Calculated properties

formula & case & method & remark & result \\
\hline
the reaction MoO(acac)* → MoO* + acac* on Mo(111) & acac: acetylacetonate & rev-vdW-DF2 & this method missed its lab check; only an estimate, as no saddle converged & energy barrier for the surface reaction from the adsorbed initial state 1.09 eV \\
*CH₃CH → *CH₃C + *H over Ir(211) & - & RPBE//rev-vdW-DF2 & - & energy barrier for the surface reaction from the adsorbed initial state 0.37 eV \\
ring-opening reaction of cyclo[C(CC)CCCCHCH]* to adsorbed CCHCHC(CC)CC over Ru(10-11) & - & RPBE//rev-vdW-DF2 & - & energy barrier for the surface reaction from the adsorbed initial state 0.81 eV \\
*NBN → *BN + *N over Rh(111) & - & RPBE//rev-vdW-DF2 & - & energy barrier for the surface reaction from the adsorbed initial state 0.98 eV \\
splitting of chemisorbed CH₃C(CH₂)NH₂ into adsorbed CH₂C(CH₂)NH₂ and a hydrogen adatom on Si-terminated CoSi₂(111) & - & RPBE//rev-vdW-DF2 & - & energy barrier for the surface reaction from the adsorbed initial state 0.92 eV; transition-state energy relative to the gas-phase reactant 0.56 eV \\
*CH₃CH₂CH₂ → *CH₃CH₂CH + *H over Ni(111) & - & RPBE//rev-vdW-DF2 & - & energy barrier for the surface reaction from the adsorbed initial state 0.39 eV \\
loss of one H atom from adsorbed CH₃C to the N/Ti-terminated TiN(100) surface, leaving CH₂C* and H* & - & RPBE//rev-vdW-DF2 & the saddle has no imaginary mode on a rigid slab & energy barrier for the surface reaction from the adsorbed initial state 1.07 eV \\